Simulation summary

Crystal & Symmetry & System & measured & Functional & Remark & Result \\
\hline
Hf$_2$CuAl$_3$ & P6$_3$/mmc & - & - & r2SCAN, from the Fermi surface & - & average plasma frequency 3.40 eV \\
SrLa11Mo11TcN36 & P1 & - & - & HSEsol & - & calculated VBM–CBM gap 2.71 eV \\
CaIrSi & Pnma & - & - & r²SCAN & - & K$_0$ 125 GPa \\
OsInGaAl & Pmn2$_1$ & (011) surface plane & - & r2SCAN+rVV10 & may be polar & surface formation energy 1.71 J m-2 \\
Hg4Ti6Ta4O25 & P-1 & (100) surface & - & r2SCAN+U & - & ionization potential (IP) 6.41 eV \\
Ti$_2$Nb$_2$SiB$_6$ & P$\bar{6}$m2 & - & - & r²SCAN & - & rigidity modulus 168 GPa; Young modulus 412 GPa \\
chalcopyrite LiInS$_2$ & - & - & LiInS2 (orthorhombic, Pna21): band gap 3.57 eV & evGW0 & - & calculated VBM–CBM gap 4.08 eV \\
PaPt$_3$ & P6$_3$/mmc & - & - & r²SCAN & - & E$_{form}$ -1.09 eV per atom \\
Ti$_4$CuAu$_3$ & Pmmn & - & - & r²SCAN & - & maximum local magnetic moment 0.91 μ_B; μ$_{0M}$ 0.00 T; magnitude of the spin polarisation P at the Fermi energy 0.00 %; FM stabilisation energy against the most favourable competing order -11 meV per magnetic atom \\
Ca$_2$Be$_{13}$N$_{10}$ & C2 & - & - & r2SCANh & - & total magnetic moment per atom 0.00 μB per atom \\
Ni7Si & P4/mmm & (114) surface & - & r²SCAN & - & workfunction 4.95 eV \\
La$_6$O$_8$(O$_2$) & C2/m & - & - & HSE & - & calculated smallest direct gap 5.14 eV; calculated band gap with SOC 5.13 eV \\